DFT results

compound & system & method & remark & bond length O-Mo [Å] & height above the adsorbate-free surface's top heavy atom [Å] \\
\hline
hydroxylated bixbyite Y2O3(111), with 3.1 bridging OH per nm² & O atom (in ClMoO2; bonded to Mo) of reacted MoO2Cl2 (split into ClMoO2 (on O and Y) and Cl (on Y)), coverage 0.52 per nm² & r²SCAN+rVV10 & other products may be lower & 1.69 & 1.8 \\